Task: estimate the r²SCAN+D3(BJ) result for the neutral W vacancy (V_W) in WMoSSe3 [P3m1] (24-atom cell) (remark: doubtful: the moment doesn't fit the electron count, so bands are partly filled on this k-mesh).
Answer: net μ_spin per cell 1.125 μ_B and maximum atom-resolved spin moment 0.092 μ_B

Task: estimate the AM05 result for a neutral Si vacancy in β-Si3N4 [P63/m] (28-atom cell) (remark: doubtful: the moment doesn't fit the electron count, so bands are partly filled on this k-mesh).
Answer: net μ_spin per cell 3.448 μ_B and maximum atom-resolved spin moment 0.887 μ_B

Task: estimate the r²SCAN+D3(BJ) result for Nb incorporated on the Sn sublattice (Nb_Sn) (next to 6 Se) in Sn2SSe3 [P-3m1] (8.33% Nb) (remark: doubtful).
Answer: net μ_spin per cell 0.250 μ_B and maximum atom-resolved spin moment 0.113 μ_B

Task: estimate the PBE+D3(BJ) result for Na incorporated on the Mg sublattice (Na_Mg) (next to 6 Br) in Mg2Br3I [P3m1] (1 in 8) (remark: doubtful: the moment doesn't fit the electron count, so bands are partly filled on this k-mesh).
Answer: net μ_spin per cell 0.557 μ_B and maximum atom-resolved spin moment 0.052 μ_B

Task: estimate the r²SCAN+D3(BJ) result for neutral antisite S on the W sublattice (S_W) in WMoS2Se2 [Cm] (36-atom cell) (remark: doubtful: the moment doesn't fit the electron count, so bands are partly filled on this k-mesh).
Answer: net μ_spin per cell 0.667 μ_B and maximum atom-resolved spin moment 0.095 μ_B

Q: What does DFT-PBE give for a neutral Al interstitial in zinc-blende AlP [F-43m] (54-atom cell) (remark: doubtful: the moment doesn't fit the electron count, so bands are partly filled on this k-mesh)?
A: The net μ_spin per cell is 0.550 μ_B and the maximum atom-resolved spin moment is 0.012 μ_B.

Task: estimate the DFT-PBEsol result for Mn substituting for Cd in zinc-blende CdSe [F-43m] (6.25% Mn).
Answer: net μ_spin per cell 5.002 μ_B and maximum atom-resolved spin moment 4.189 μ_B

Q: What does DFT-PBEsol give for B incorporated on the Si sublattice (B_Si) (site 1 of 2) in GeSi2N4 [P21/m] (1 in 8) (remark: doubtful: the moment doesn't fit the electron count, so bands are partly filled on this k-mesh)?
A: The net μ_spin per cell is 0.738 μ_B and the maximum atom-resolved spin moment is 0.149 μ_B.

Task: estimate the TPSS result for Ga incorporated on the Ge sublattice (Ga_Ge) (site 1 of 2) in HfGe2SiO8 [Pmmm] (1 in 6) (remark: doubtful: the moment doesn't fit the electron count, so bands are partly filled on this k-mesh).
Answer: net μ_spin per cell 0.863 μ_B and maximum atom-resolved spin moment 0.087 μ_B

Q: What does r²SCAN+D3(BJ) give for neutral antisite vanadium on the Hf sublattice (site 2 of 2) in Hf2TiVO8 [P1] (36-atom cell)?
A: The net μ_spin per cell is 4 μ_B and the maximum atom-resolved spin moment is 0.801 μ_B.

Task: estimate the DFT-r2SCAN result for the neutral Si vacancy (V_Si) (site 1 of 2) in SnGeSi2O8 [Cmm2] (24-atom cell).
Answer: net μ_spin per cell 3.998 μ_B and maximum atom-resolved spin moment 0.581 μ_B

Q: What does DFT (LDA) give for the neutral Cd vacancy (V_Cd) in cubic spinel cadmium indate (28-atom cell)?
A: The net μ_spin per cell is 2 μ_B and the maximum atom-resolved spin moment is 0.272 μ_B.

Task: estimate the DFT-PBE result for the neutral Mg vacancy (V_Mg) in B1 magnesium oxide (54-atom cell).
Answer: net μ_spin per cell 1.996 μ_B and maximum atom-resolved spin moment 0.160 μ_B

Q: What does r²SCAN0 give for Ge incorporated on the As sublattice (Ge_As) (site 2 of 5) in Al6As5Sb [P3m1] (20% Ge) (remark: doubtful)?
A: The net μ_spin per cell is 0.250 μ_B and the maximum atom-resolved spin moment is 0.105 μ_B.

Task: estimate the r²SCAN+D3(BJ) result for the neutral B vacancy (V_B) in boron thiophosphate [I222] (under +2.4% of biaxial strain in the (001) plane, 36-atom cell).
Answer: net μ_spin per cell 2.963 μ_B and maximum atom-resolved spin moment 0.328 μ_B

Task: estimate the DFT-PBEsol result for Sb incorporated on the Te sublattice (Sb_Te) in MgZnTe2 [P-4m2] (6.25% Sb) (remark: doubtful: the moment doesn't fit the electron count, so bands are partly filled on this k-mesh).
Answer: net μ_spin per cell 0.777 μ_B and maximum atom-resolved spin moment 0.171 μ_B

Q: What does DFT-PBEsol give for N incorporated on the O sublattice (N_O) (site 4 of 5) in lanthanum metaphosphate [C2221] (1 in 18)?
A: The net μ_spin per cell is 1 μ_B.

Q: What does DFT-PBEsol give for S incorporated on the Br sublattice (S_Br) in Ag2BrI [R3m] (1 in 7) (remark: doubtful)?
A: The net μ_spin per cell is 0.028 μ_B and the maximum atom-resolved spin moment is 0.003 μ_B.

Task: estimate the PBEsol+U result for Mo incorporated on the Ta sublattice (Mo_Ta) in tantalum pentoxide [Pbam] (1 in 8).
Answer: net μ_spin per cell 1 μ_B and maximum atom-resolved spin moment 0.799 μ_B

Q: What does DFT-PBE give for Fe substituting for Al in TiCo2Al [P4/mmm] (25% Fe)?
A: The net μ_spin per cell is 8.273 μ_B and the maximum atom-resolved spin moment is 2.801 μ_B.

Q: What does DFT-PBEsol give for Cd substituting for Ga in ScCu2GaO4 [P-3m1] (1 in 4)?
A: The net μ_spin per cell is 1 μ_B and the maximum atom-resolved spin moment is 0.093 μ_B.

Task: estimate the DFT-PBE result for neutral antisite Cu on the Co sublattice (Cu_Co) in Li4CuCoO4 [P2/m] (40-atom cell) (remark: doubtful).
Answer: net μ_spin per cell 8.001 μ_B

Q: What does revPBE+D3(BJ) give for Cd incorporated on the In sublattice (Cd_In) in InGaO3 [R3c] (25% Cd)?
A: The net μ_spin per cell is 1 μ_B and the maximum atom-resolved spin moment is 0.139 μ_B.

Task: estimate the DFT-PBEsol result for the neutral Si vacancy (V_Si) in thortveitite-type indium disilicate (33-atom cell).
Answer: net μ_spin per cell 4 μ_B and maximum atom-resolved spin moment 0.853 μ_B